* individual Ni atom on an uncovered InP(110) substrate: r2SCAN+rVV10 d_min(adatom–P) at the saddle point of the lowest-energy hopping path 2.24 Å, adatom height at the transition state of the easiest hop, relative to the clean surface's outermost atom -0.81 Å, Bader charge at the transition state of the lowest-barrier hop 0.05 e, adatom local spin magnetic moment, magnitude, by Hirshfeld analysis at the saddle of the minimum-barrier hop 0.00 μB
* unfunctionalized (10-10) face of ZnO in the wurtzite structure, surface Zn atom (bonded to H and 3 O; level with the adsorbate-free surface's top heavy atom) beside reacted Si2H6 (split into H4Si2 (on O and Zn) and 2 × H (on Zn)), coverage 0.75 per nm²: PBEsol ΔSCF on r2SCAN+rVV10 geometries (remark: its lab check passed, but had no case like this; its calibration, in a metal, may not carry over; other products may be lower) BE(Zn 2p3/2) relative to E_vac of the surface prior to adsorption (single-line experimental calibration) 1026.40 eV
* Mg-Ge codoped zincblende AlN with 4.17% and 4.17% of the cations replaced, respectively, stress-free, one quasi-random Al44Mg2Ge2N48 cell: HSE06 on r2SCAN+rVV10 geometries (remark: not checked against measurements) energy above the wurtzite phase 60.3 meV per formula unit
* bare monoclinic HfO2(001), etch step PF3(g) → F (on 2 Hf) + PF2 (on 1 Hf and 1 O), with the surface's Hf-O parted (PF3 breaking its P-F bond), 1.06 nm² cell: r2SCAN+rVV10 (remark: not checked against measurements; the surface is metastable, as it has a lower form) forward activation barrier starting from the adsorbed reactant 0.04 eV, transition state energy with respect to the separated reactants -0.83 eV, Ea,rev 2.43 eV, overall activation energy, taken as the largest climb from any state to a later one 0.04 eV
* shorted capacitor of wurtzite AlN (0001) on Pt(111) and under Ti-ended TiN(111), 8 cation planes thick, fcc Pt and rock-salt TiN strained to fit the film, abrupt single-domain model, polarized away from the top interface, at the interface that the polarization points away from: r2SCAN+rVV10 (remark: not checked against measurements) interfacial N–Ti contact density (N in the film, Ti in the electrode) 12.0 per nm², d_min(N_film–Ti_electrode) 2.03 Å, average length of interfacial contacts between N atoms of the film and Ti atoms of the electrode 2.03 Å, interfacial Al–Ti contact density (Al in the film, Ti in the electrode) 36.0 per nm², d_min(Al_film–Ti_electrode) 3.17 Å, average length of interfacial contacts between Al atoms of the film and Ti atoms of the electrode 3.17 Å
* an extra Co atom in amorphous Nb2O5, charge +2, mean over cells' lowest sites: r2SCAN meta-GGA (remark: a learned potential made the glass) Bader charge of Co 1.42 e, net spin moment 3 μB
* bixbyite In2O3 (space group Ia-3), P on O's site, charge +1, P relaxed off the site: r2SCAN + T-matrix (remark: not checked against measurements; the defect's scattering is probably a little low; a charged defect's resonance can depend on the cell's size) frequency of the lowest phonon-scattering resonance, sharp or broad, determined from scattering phase shifts 2.3 THz
* Ru(0001) surface with a monolayer of hydrogen adsorbed at fcc hollow sites, surface Ru atom (bonded to 4 H and 9 Ru; 0.1 Å above the adsorbate-free surface's top heavy atom) beside intact adsorbed CF, coverage 0.99 per nm²: r2SCAN on r2SCAN+rVV10 geometries (remark: at best metastable, as a reacted form is lower; a bond of the surface opens) ground-state Bader charge of Ru 0.19 e, Ru Bader charge (core-hole state, incl. hole charge) -0.16 e